anatase cell of 16 TiO2 units with 1 Ga and 1 P occupying Ti positions, most stable arrangement identified, cell fully relaxed at 0 GPa / r²SCAN+rVV10 (remark: this method missed its lab check; the rutile cell can't hold a distortion that may lower it; these methods wrongly put other TiO2 phases below rutile) / energy with the rutile phase taken as zero: -2.9 meV per formula unit
anatase TiO2 with 1 Zn for Ti and 2 Sb for Ti in 16 formula units, lowest arrangement found, stress-free / DFT-LDA (remark: the same calculation in r2SCAN+rVV10 missed its lab check; the rutile cell can't hold a distortion that may lower it; these methods wrongly put other TiO2 phases below rutile) / energy with the rutile phase taken as zero: 25.2 meV per formula unit
anatase TiO2:B,F (1 B replacing Ti, 1 F replacing O, 16-formula-unit cell), most stable arrangement identified, cell fully relaxed at 0 GPa / DFT (PBEsol) (remark: the same calculation in r2SCAN+rVV10 missed its lab check; the rutile cell can't hold a distortion that may lower it; these methods wrongly put other TiO2 phases below rutile) / energy with the rutile phase taken as zero: -29.2 meV per formula unit